Formula & Symmetry & Case & Method & Surface energy σ [J m-2] \\
\hline
ScHf$_3$S$_6$ & C2/m & (131)-oriented surface, outermost layer ScHf$_3$S$_6$, subsurface ScHf$_3$S$_6$ & DFT (r2SCAN) & 0.61 \\
silver indium selenide & R$\bar{3}$m & (0001)-oriented surface, outermost layer a half layer of In, subsurface Se & DFT (r2SCAN) & 0.53 \\
AlVO4 & C2221 & (110) surface, ending in O over AlVO2 & DFT (r2SCAN) & 0.82 \\
tetragonal lanthanum oxyfluoride & - & (100)-oriented surface, outermost layer a half layer of LaOF, subsurface LaOF & DFT (r2SCAN) & 0.84 \\
Mn(OH)Cl & Pnma & (101)-oriented surface, outermost layer Cl, subsurface Cl & r2SCAN+U+rVV10 & 0.52 \\
Hg2ZnS3 & P3m1 & (11-20) surface, ending in Hg2ZnS3 over Hg2ZnS3 & DFT (r2SCAN) & 0.24 \\
chromium thiophosphate & C2/m & (001)-oriented surface, outermost layer 2 S, subsurface S & r2SCAN+rVV10 & 0.15 \\
Co6Ge2B & Amm2 & (010) surface, ending in Co over Ge & DFT (r2SCAN) & 1.40 \\
LuCo$_2$Ge$_2$ & I4/mmm & (103)-oriented surface, outermost layer Co, subsurface Ge & DFT (r2SCAN) & 1.28 \\
Co$_4$Ga$_3$Al & P4/mmm & (100)-oriented surface, outermost layer a half layer of Co, subsurface Ga$_3$Al & DFT (r2SCAN) & 2.45 \\
alpha-PbO2-type zinc fluoride & - & (001)-oriented surface, outermost layer F, subsurface Zn & DFT (r2SCAN) & 0.70 \\
Sc3Mg4Al & Immm & (013) surface, ending in half a plane of Al over Mg & DFT (r2SCAN) & 1.13 \\